{"compound": "Cs2HgO2", "space_group": "I4/mmm, tetragonal", "method": "r2SCAN, averaged at 300 K", "mean hole effective mass mh* [m0]": 2.06}
{"compound": "Th2ZrN3Br3", "space_group": "Pmmn, orthorhombic", "method": "r2SCAN+rVV10, averaged at 300 K", "mean hole effective mass mh* [m0]": 1.16}